DFT results

orthorhombic La4MgAg3 (space group Pmmm, No. 47) by r²SCAN => interband imaginary permittivity ε″ at 3 eV 8.3, interband imaginary permittivity ε″ at 5 eV 4.2